When penroseite (NiSe2) is calculated with r2SCAN, the phonon mean free path at 50% cumulative lattice thermal conductivity at room temperature (BTE, r2SCAN) is 21.9 nm, the four-phonon contribution to the total scattering rate of heat-carrying phonons at room temperature (BTE, r2SCAN) is 11.3 % and the r2SCAN isotope effect P = (κ_pure − κ_nat)/κ_nat on the lattice thermal conductivity at room temperature is 8.9 %.
When rocksalt SnTe (Fm-3m, No. 225) is calculated with HSE06, the theoretical band gap is 0.17 eV. Measurements on SnTe (Fm-3m) find a band gap of 0.3 eV (NaCl type).
When MgHf3N4 (Pm-3m) (spin-orbit: if heavy) is calculated with the Boltzmann equation for a metal (r²SCAN, scaled by Ziman's formula, with PBEsol's spin-orbit correction), the ρ_ph(77 K) from Ziman's formula (r2SCAN, with any SOC correction) is 2.01 μΩ-cm.
When Nb3W2S10 (P-3m1, No. 164) is calculated with r2SCAN, the ⟨ε_2^inter⟩ (λ = 800–2500 nm) is 7.9, the average 700–1350 nm optical absorption per particle volume for a small spherical nanoparticle in water is 8.6 μm² per μm³ and the average 400–700 nm optical absorption per particle volume for a small spherical nanoparticle in water is 9.6 μm² per μm³.
When G-Nd2Si2O7 is calculated with HSE06 (remark: 4f levels left out), the theoretical E_g (direct) is 6.94 eV and the theoretical band gap in the presence of spin-orbit coupling is 6.91 eV.
When the (10-12) face of WReSi2 (P-6m2, No. 187) is calculated with r2SCAN, the surface formation energy is 2.58 J/m2.
When Nb4MoGe2P (I4/mcm, No. 140) is calculated with r2SCAN, the ρ is 8.45 g/cc, the energy relative to competing phases is 46 meV atom⁻¹, the atomisation energy per atom is 5.89 eV atom⁻¹ and the DOS at E_F is 0.51 per eV per atom.
We ran r²SCAN+rVV10 on BaCuSbH (P4/nmm, No. 129) and found that its magnetic moment is 0.00 μ_B/atom.
When Zr3Be4Se (P-6m2, No. 187) is calculated with r2SCAN, the ρ is 5.27 g/cc, the energy relative to competing phases is -6 meV atom⁻¹, the atomisation energy per atom is 4.91 eV atom⁻¹ and the DOS at E_F is 0.29 per eV per atom.
When Cs2PbGe (C2, No. 5) (temperature: 300) is calculated with Boltzmann equation in r²SCAN+rVV10, the direction-averaged lattice thermal conductivity κ_L at room temperature from dispersion-corrected r2SCAN is 0.21 W/m-K, the lattice thermal conductivity along the least conductive direction at room temperature (BTE, r2SCAN) is 0.19 W/m-K, the highest-to-lowest directional ratio of lattice thermal conductivity κ_l at room temperature obtained by solving the BTE with r2SCAN force constants is 1.26, the mean relative spectral width of the phonon modes at room temperature from Boltzmann transport theory at the r²SCAN level is 7.16 % and the Wigner coherence term as a fraction of the total lattice thermal conductivity at room temperature (r2SCAN, Boltzmann transport) is 43.79 %.
We ran r²SCAN+rVV10 on HgSnS (P2_1/m, No. 11) and found that its mean atomic volume is 27.5 Å^3/atom.
When Nb3V5O20 (P1, No. 1) is calculated with r²SCAN+U, of the electrons alone, at long wavelengths, the linear birefringence is 0.134 and the refractive index (RI) is 2.228.